Calculated properties

- MgAgP in F-43m, neutral P-on-Mg antisite, 24-atom cell, from the pure elements: MACE-MPA-0 (machine-learned potential) defect formation enthalpy ΔH_f 2.8 eV
- Ta4W2Mo3 in P-3m1: AM05 mean density of states in a window of roughly ±0.4 eV centred on E_F 0.619 states/eV per atom
- Sc8C2O in C2/m: SevenNet-0 (machine-learned potential) ΔE_f -0.9 eV/atom
- ZrTi2Se6 in C2/m: r²SCAN+D3(BJ) mean density of states in a window of roughly ±0.2 eV centred on E_F 0.125 states/eV per atom